Simulation summary

PBEsol on r²SCAN geometries run on La_i in amorphous Si2N2O, mean over cells' lowest sites (remark: not checked against measurements; a learned potential made the glass; the guest binds to a flaw of the glass in some cells) finished: charge-state transition level (+3/+1) referenced to the VBM = 0.49 eV
r²SCAN run on amorphous InGaZnO_x (In/Ga/Zn molar ratio 3/1/1), O atom (bonded to 3 In; 3.66 Å from the defect) at interstitial H (charge -1; as H on metal; nearest metals In at 1.8 Å, In at 2.2 Å, Ga at 2.6 Å, In at 2.8 Å and In at 3.4 Å) (remark: such values missed their lab check; a learned potential made the glass; usually not the lowest form at this charge; includes a lasting rearrangement of the glass) finished: ¹⁷O QCC (C_Q) = 4.47 MHz, EFG asymmetry parameter η = 0.41
ωB97M-V//PBE0-D3(BJ) run on the gas-phase reaction RuCpH(CO)2 → RuCpH(CO) + CO (remark: this method missed its lab check) finished: enthalpy of bond dissociation at 298 K = 227.3 kJ mol⁻¹, ΔG_r at 298 K and 1 bar = 178 kJ mol⁻¹, ΔG_r at 500 K and 1 bar = 145 kJ mol⁻¹, ΔG_r at 700 K and 1 bar = 111 kJ mol⁻¹
PBE0-D3(BJ) run on gaseous Sr(dmap)2, dmap: 1-dimethylamino-2-propoxo finished: molecular dipole = 4.72 D, E_HOMO = -5.67 eV, computed E_gap (HOMO-LUMO) = 4.76 eV, ZPVE = 897.8 kJ mol⁻¹, absolute entropy at 298 K (standard state) = 591 J/(mol K), harmonic wavenumber of the strongest infrared band = 2976 cm⁻¹